Calculated properties

Hf<sub>3</sub>ZrSSe<sub>7</sub> (space group No. 8) was studied in PBE+D3(BJ) (remark: doubtful: the gap is so narrow that the bands may be inverted), where its mean electron effective mass equals 0.42 m_e.
BeGeAsP (space group I212121) was studied in mBJ, where its mean electron effective mass equals 0.39 m_e.
In<sub>2</sub>GaP<sub>3</sub> (space group No. 8) was studied in LDA, where its mean electron effective mass equals 0.06 m_e.
Cs<sub>2</sub>PtClF<sub>5</sub> (space group No. 107) was studied in PBEsol, where its mean electron effective mass equals 1.79 m_e.
Li4Cl3Br (space group R-3m) was studied in PBEsol, where its mean electron effective mass equals 0.40 m_e.
Within PBEsol, Al<sub>2</sub>HfO<sub>5</sub> (space group No. 63) is found to have a mean electron effective mass of 0.42 m_e.
Within r²SCAN+rVV10, Ca<sub>4</sub>SnPbO<sub>8</sub> (space group No. 10) is found to have a mean electron effective mass of 0.44 m_e.
Within PBE+D3(BJ), a sheet of BiBr<sub>3</sub> (space group No. 162) (2-layer slab) is found to have a mean electron effective mass of 0.47 m_e.
InGaSc<sub>2</sub>O<sub>6</sub> (space group No. 8) was studied in PBE, where its mean electron effective mass equals 0.38 m_e.
Na<sub>6</sub>ZnSe<sub>3</sub>S (space group No. 186) was studied in r2SCAN, where its mean electron effective mass equals 0.25 m_e.
Within r2SCAN, Ge<sub>3</sub>CSi<sub>4</sub>O<sub>16</sub> (space group No. 5) is found to have a mean electron effective mass of 0.55 m_e.
Within PBEsol, Mg<sub>3</sub>Zn<sub>2</sub>HgO<sub>6</sub> (space group No. 5) is found to have a mean electron effective mass of 0.21 m_e.
Within PBE+U, ordered Hf<sub>0.25</sub>Zr<sub>0.75</sub>O<sub>2</sub> (space group No. 38) is found to have a mean electron effective mass of 0.83 m_e.
GaAl3B2As6 (space group Cm) was studied in PBE, where its mean electron effective mass equals 0.21 m_e.
Within LDA, ZrSnSSe3 (space group Cm) (remark: doubtful: the gap is so narrow that the bands may be inverted) is found to have a mean electron effective mass of 0.78 m_e.
Within r²SCAN+rVV10, a sheet of In<sub>3</sub>Al<sub>3</sub>Se<sub>4</sub>Te<sub>2</sub> is found to have a mean electron effective mass of 0.29 m_e.
BN (space group Fmm2) was studied in GLLB-SC, where its mean electron effective mass equals 0.52 m_e.
Ga3AlIn2N6 (space group P31m) was studied in PBEsol, where its mean electron effective mass equals 0.14 m_e.
Within PBEsol, NaLi<sub>3</sub>B<sub>4</sub>O<sub>8</sub> (space group No. 1) is found to have a mean electron effective mass of 0.62 m_e.
Within PBEsol, Cs<sub>2</sub>SiCl<sub>2</sub>F<sub>4</sub> (space group No. 139) is found to have a mean electron effective mass of 0.50 m_e.
Within PBE+D3(BJ), Sn<sub>3</sub>SSe<sub>5</sub> (space group No. 8) is found to have a mean electron effective mass of 0.28 m_e.
Within r2SCAN, RbBS3 (space group P21/c) is found to have a mean electron effective mass of 1.56 m_e.
Within PBEsol, BaCaH<sub>4</sub>Ge<sub>2</sub>O<sub>8</sub> (space group No. 82) is found to have a mean electron effective mass of 0.42 m_e.
A sheet of WSSe (space group No. 160) (1-layer) was studied in PBE+D3(BJ) (remark: doubtful), where its mean electron effective mass equals 0.69 m_e.